First-principles data

r2SCAN+D3(BJ)-ATM gives ScTi3In3 (space group P6_3/m) a density of states within about 0.4 eV of the Fermi level of 0.931 states/eV per atom.

SG4 gives Fr2KAgF6 (space group Fm-3m) a density of states within about 0.4 eV of the Fermi level of 0.554 states/eV per atom.

DFT (PBEsol) gives Bi2CuO4 (bismuth cuprate) (space group I4/mmm) a density of states within about 0.4 eV of the Fermi level of 0.331 states/eV per atom.

HSE06 hybrid DFT gives a neutral Sb monovacancy (VSb) (6-fold site) in YPd6Sb4 (space group P-6m2) (periodic cell with 33 atoms) a density of states within about 0.4 eV of the Fermi level of 0.365 states/eV per atom.

TASK gives a neutral Ca-on-Ga antisite (4-fold site) in Ca2Ir4Ga3Sn (space group P-4m2) (30-atom cell) a density of states within about 0.4 eV of the Fermi level of 0.340 states/eV per atom.

MS-PBEl gives CrRh2Pt3 (space group Cm) a density of states within about 0.4 eV of the Fermi level of 1.179 states/eV per atom, a spin polarisation near the Fermi level of 24.26 % and a largest spin moment on one atom of 2.429 μB.

optB88-vdW predicts that YSnSe2O (space group Cmme) has a density of states within about 0.4 eV of the Fermi level of 0.224 states/eV per atom.

DFT (PBEsol) gives MgNi4As2 (space group P4_2/mnm) a density of states within about 0.4 eV of the Fermi level of 0.613 states/eV per atom.

r2SCAN+rVV10 predicts that a neutral Mn antisite on the Ge site (MnGe) in Mn6BGe2 (space group P31m) (periodic cell with 27 atoms) has a density of states within about 0.4 eV of the Fermi level of 0.564 states/eV per atom, a spin polarisation near the Fermi level of -25.84 %, a net spin moment of the cell of 60.34 μB and a largest spin moment on one atom of 3.735 μB.

OFR2 predicts that a B substitutional on N (B_N) (next to 3 Ti and 3 Zr) in ZrTiV2N4 (space group R-3m) (B doping level: 12.5%) has a density of states within about 0.4 eV of the Fermi level of 0.609 states/eV per atom.

r2SCAN+SOC gives an Ag substitutional on Pt (AgPt) in SrCa3Pt (space group Pm-3m) (Ag doping level: 12.5%) a density of states within about 0.4 eV of the Fermi level of 0.695 states/eV per atom.

r2SCAN meta-GGA gives a neutral C monovacancy (VC) in Ta3Nb2CN4 (space group P3m1) (periodic cell with 40 atoms) a density of states within about 0.4 eV of the Fermi level of 0.236 states/eV per atom.